Computed values

Crystal & Symmetry & System & Method & Remark & Highest optical phonon frequency at Γ [1/cm] \\
\hline
RhCu5 & P2/m, no. 10 & - & MACE-MPA-0 (machine-learned potential) & without LO-TO splitting & 243 \\
InB2NAsP & Pm, no. 6 & - & SevenNet-0 (machine-learned potential) & without LO-TO splitting & 836 \\
CdCu2I4 & I-42m, no. 121 & - & GFN1-xTB (tight binding) & without LO-TO splitting & 188 \\
ordered Mg0.5Zn0.5S0.5Se0.5 & R3m, no. 160 & +1% (10-10) biaxial strain & DFT-PBEsol & without LO-TO splitting & 342 \\
BaCoC2O6 & R-3m & - & MACE-MPA-0 (machine-learned potential) & without LO-TO splitting & 1381 \\
GeTa2C2Sn & I-4m2 & - & PET-MAD-S 1.6 (machine-learned potential) & doubtful: it relaxed to a cell whose proportions differ from the given one's by over 8%; without LO-TO splitting & 661 \\
Pt2ZnGe2 & P-3m1 & - & DFT-PBEsol & without LO-TO splitting & 207 \\
InGaBi2 & I-42d & - & PET-OMAD-S (machine-learned potential) & without LO-TO splitting & 170 \\
Cu2CdSiSSe3 & Cm & - & DFT-PBEsol & without LO-TO splitting & 456 \\
ordered LaP0.5As0.5 & P4/mmm, no. 123 & - & MACE-MPA-0 (machine-learned potential) & without LO-TO splitting & 178 \\
Sc2MnS & Cmcm & - & PET-OMat-S (machine-learned potential) & doubtful: it relaxed to a cell whose proportions differ from the given one's by over 8%; without LO-TO splitting & 308 \\
RbNa2P & Pmmn, no. 59 & - & DFT-PBEsol & without LO-TO splitting & 227 \\
Hf5MoCu2 & I4/mmm, no. 139 & - & MACE-MPA-0 (machine-learned potential) & without LO-TO splitting & 136 \\
TaWIrNi5 & Amm2, no. 38 & - & DFT-PBEsol & without LO-TO splitting & 273 \\
nickeline (NiAs) & P63/mmc & +2.25% biaxial strain in the (0001) plane & DFT (r2SCAN) & without LO-TO splitting & 301 \\
C10H8Br2Cl2N2Pt & P-1, no. 2 & at 1 GPa & r2SCAN+D3(BJ) & without LO-TO splitting & 3223 \\
BaZrHf2O7 & C2 & - & SevenNet-0 (machine-learned potential) & without LO-TO splitting & 709 \\
C2H12F6N6Ti & C2/m & at 8 GPa & rVV10 & without LO-TO splitting & 3572 \\
WIr2Co & Ama2, no. 40 & - & SevenNet-0 (machine-learned potential) & without LO-TO splitting & 198 \\
BeZnSeTe & Pmm2, no. 25 & -2% (010) biaxial strain & DFT (r2SCAN) & without LO-TO splitting & 494 \\
UAsTe & P4/nmm, no. 129 & +3% (001) biaxial strain & DFT-PBEsol & without LO-TO splitting & 186 \\
TaWCr2C4 & C2/m, no. 12 & - & DFT-PBEsol & without LO-TO splitting & 708 \\
Ir4MgZnHf2 & I4/mmm & - & PET-MAD-S 1.6 (machine-learned potential) & without LO-TO splitting & 332 \\
HfFeSi & P4/nmm & - & DFT-PBEsol & without LO-TO splitting & 421 \\
CsTcF6 & R-3m, no. 166 & - & MACE-MPA-0 (machine-learned potential) & without LO-TO splitting & 616 \\
ordered Hg0.5Zn0.5Se0.875Te0.125 & P3m1, no. 156 & - & PET-OMat-S (machine-learned potential) & without LO-TO splitting & 214 \\
ZrTaNb6 & Amm2, no. 38 & - & MACE-MPA-0 (machine-learned potential) & without LO-TO splitting & 190 \\
Ti3GeO & Pm-3m, no. 221 & - & SevenNet-0 (machine-learned potential) & without LO-TO splitting & 436 \\
CrGa2As2 & Ibam, no. 72 & - & SevenNet-0 (machine-learned potential) & without LO-TO splitting & 216 \\
Hf2TiN & Cmmm & - & PET-MAD-S 1.6 (machine-learned potential) & without LO-TO splitting & 637 \\
LiLa2NbO6 & P21/c & - & SevenNet-0 (machine-learned potential) & without LO-TO splitting & 670 \\
Mg2SrUO6 & R-3 & - & DFT-PBEsol & without LO-TO splitting & 732 \\